According to r2SCAN, substitutional Cl on an Al site at the metastable Al-terminated θ-CuAl₂(001)/N-terminated WC-type TaN(0001) coincidence interface (energetically preferred site, 1.08 nm² of interface per solute atom, 3:15 surface cells matched at 15°, mismatch strain of 0.1% and -3.7% taken up by TaN) (remark: an idealized interface, with no sites tried inside the TaN; the clean interface may be only metastable; a lower structure may exist) has a smallest Cl-Al spacing around the Cl solute of 2.29 Å, a smallest Cl-N spacing around the Cl solute of 2.90 Å and a Voronoi volume VV of solute Cl of 18.1 Å^3.